Simulation summary

second transition state in the aqueous cleavage of the Si-Si bond of Si(OH)F-Si on an edge of a ten-atom cage cut from silicon and capped with H, as on a (100) face (a cluster model of silicon) by OH⁻ with N(CH3)4⁺, 3 further explicit waters, etchant at 1 mol/L, its parts already together, associative path; at this point: Si-Si breaks | ωB97M-V/SMD//B3LYP-D4 | Wiberg bond index (WBI) for the Si-Si bond to the departing group: 0.31 | intrinsic atomic orbital (IAO) charge on the Si center: 1.49 e | intrinsic atomic orbital (IAO) charge of the departing silicon: -0.36 e